Calculated properties

[GGA-PBEsol] Pb3Ba (R-3m): formation energy = -0.43 eV/atom; vs observed: formation enthalpy = -176 kJ/mol
[MACE-MPA-0 (machine-learned potential)] NiBaSi (P4/nmm), (100) facet, film thickness 8.0 Å: surface energy = 0.61 J/m2
[DFT-LDA] ordered InAs0.4Sb0.6 (C2/m), (100) facet, film thickness 11.9 Å (remark: doubtful: it includes the strain energy of another functional's geometry): surface energy = 0.64 J/m2
[r2SCAN meta-GGA] Ti2LaO6 (I-42m), Sr_La, 1 of 4 replaced: lattice constant a = 5.466 Å, lattice constant c = 7.731 Å, mean distance from the doped site to its 12 nearest neighbours = 2.796 Å, change in volume per atom = 0.424 %
[r2SCAN meta-GGA] RhScGe (Pnma), Y_Sc, 1 of 8 replaced: density of states within about 0.4 eV of the Fermi level = 0.431 states/eV per atom
[AM05] Co3Rh3W2 (P-6m2), V_W (q = 0) (site 2 of 2), supercell size: 24 atoms: density of states within about 0.4 eV of the Fermi level = 1.002 states/eV per atom, spin polarisation near the Fermi level = -27.50 %, net spin moment of the cell = 9.666 μB, largest spin moment on one atom = 1.223 μB
[HSE06 hybrid DFT] VNb2ZrN4 (Pmm2): density of states within about 0.4 eV of the Fermi level = 0.302 states/eV per atom
[GGA-PBEsol] Sc6Sb2As3Te (C2/m), Sc_Sb (q = 0), 36-atom supercell, referenced to the pure elements: formation energy = 3.48 eV